- hydroxyl-covered monoclinic ZrO2(-111) with a bridging OH density of 4.5 × 10¹⁴ cm⁻², surface Zr atom (bonded to 6 O, and to S of the adsorbate; 1.7 Å below the adsorbate-free surface's top heavy atom) beside reacted EtSH (split into C2H5S (on Zr) and H (on O)), coverage 0.75 per nm²: r²SCAN ΔSCF on r²SCAN+rVV10 geometries (remark: its lab check passed, but had no case like this; other products may be lower; less sure for a transition metal in a compound) core-level Zr 3d5/2 binding-energy shift (relative to the substrate's own line) -0.21 eV, initial-state part of the Zr 3d5/2 shift (relative to the substrate's own line) -0.14 eV, final-state (screening) part of the Zr 3d5/2 shift (relative to the substrate's own line) -0.07 eV